## Ca2Tl3Al [Cm]
LDA results
ΔH_f: -0.37 eV per atom

## tin fluoride SnF3 [Fm-3m]
HSE06 results
theoretical lowest direct bandgap: 4.680 eV

## intermetallic Sc3ZnAl2 [P4/mmm]
MACE-MPA-0 (machine-learned potential) results
B_0: 74 GPa

## magnesium vanadium oxide MgVO3 [Cmcm], +1.6% equibiaxial strain in (100)
PBEsol+DMFT results
largest lasting magnetic moment of any d shell in the paramagnetic regime: 1.016 μ_B
largest instantaneous d-shell magnetic moment: 1.587 μ_B